Calculated properties

Within harmonic transition-state theory on optB88-vdW//rev-vdW-DF2, RuCl₂(CO)₂(a) → RuCl₂(CO)(a) + CO(a) on the ruthenium (0001) surface (remark: the same calculation in rev-vdW-DF2 missed its lab check on barriers) is found to have a decadic logarithm of the forward rate coefficient in s⁻¹ at 200 °C of 8.2, a decadic logarithm of the forward rate coefficient in s⁻¹ at 300 °C of 9.1, a decadic logarithm of the forward rate coefficient in s⁻¹ at 400 °C of 9.8 and a log10(k_rev/s⁻¹) at 300 °C, per site at unit coverages of 11.4.

Within harmonic transition-state theory on optB88-vdW//rev-vdW-DF2, *CH₂CHCCH₂ + *O → *CH₂CHCCH + *OH on Mo(110) (remark: the same calculation in rev-vdW-DF2 missed its lab check on barriers; a lower path, on which other bonds change too, may exist) is found to have a log10 of the forward rate constant in site⁻¹ s⁻¹ at 200 °C and unit coverages of -2.9, a log10 of the forward rate constant in site⁻¹ s⁻¹ at 300 °C and unit coverages of -0.1, a log10 of the forward rate constant in site⁻¹ s⁻¹ at 400 °C and unit coverages of 2.0 and a log10(k_rev/s⁻¹) at 300 °C, per site at unit coverages of 3.8.

cleavage of chlorine from surface-bound SiBrCl, with SiBr and Cl both staying adsorbed, on tetragonal MoSi₂(112) terminated by silicon was studied in harmonic transition-state theory on rev-vdW-DF2 (remark: this method missed its lab check on barriers), where its decadic logarithm of the forward rate coefficient in s⁻¹ at 200 °C equals 9.6, its decadic logarithm of the forward rate coefficient in s⁻¹ at 300 °C equals 10.1 and its decadic logarithm of the forward rate coefficient in s⁻¹ at 400 °C equals 10.4.

the Ir(111) surface reaction AlH(N(CH₃)₃) → AlH + N(CH₃)₃ (all species adsorbed) was studied in harmonic transition-state theory on rev-vdW-DF2 (remark: this method missed its lab check on barriers; a bond is so stretched that an adsorbate may be little more than its pieces; the barrier may be far too high, as the path may not begin at the reactant's lowest pose), where its decadic logarithm of the forward rate coefficient in s⁻¹ at 200 °C equals -0.6, its decadic logarithm of the forward rate coefficient in s⁻¹ at 300 °C equals 1.9 and its decadic logarithm of the forward rate coefficient in s⁻¹ at 400 °C equals 3.6.

the bond scission of adsorbed CHCHCH that gives CHCHC* and H* on rhodium (211) was studied in harmonic transition-state theory on r²SCAN+rVV10//rev-vdW-DF2 (remark: the same calculation in rev-vdW-DF2 missed its lab check on barriers; the slab's lower magnetic state isn't used), where its decadic logarithm of the forward rate coefficient in s⁻¹ at 200 °C equals 12.2, its decadic logarithm of the forward rate coefficient in s⁻¹ at 300 °C equals 12.4, its decadic logarithm of the forward rate coefficient in s⁻¹ at 400 °C equals 12.5 and its log10(k_rev/s⁻¹) at 300 °C, per site at unit coverages equals 6.1.

Within harmonic transition-state theory on rev-vdW-DF2, the formation of SiCl₂N(C(CH₃)(NCH(CH₃)₂))(CH(CH₃)₂)* and Cl* from SiCl₃N(C(CH₃)(NCH(CH₃)₂))(CH(CH₃)₂)* on the NiSi₂(111) surface terminated by Si atoms (remark: this method missed its lab check on barriers; a lower, chelated state may have been missed; the saddle is mainly another motion than the bond's breaking) is found to have a decadic logarithm of the forward rate coefficient in s⁻¹ at 200 °C of 4.2, a decadic logarithm of the forward rate coefficient in s⁻¹ at 300 °C of 5.4 and a decadic logarithm of the forward rate coefficient in s⁻¹ at 400 °C of 6.3.

the bond scission of adsorbed COOH that gives COH* and O* on nickel (111) was studied in harmonic transition-state theory on optB88-vdW//rev-vdW-DF2 (remark: the same calculation in rev-vdW-DF2 missed its lab check on barriers), where its decadic logarithm of the forward rate coefficient in s⁻¹ at 200 °C equals 0.7, its decadic logarithm of the forward rate coefficient in s⁻¹ at 300 °C equals 2.8, its decadic logarithm of the forward rate coefficient in s⁻¹ at 400 °C equals 4.3 and its log10(k_rev/s⁻¹) at 300 °C, per site at unit coverages equals 0.5.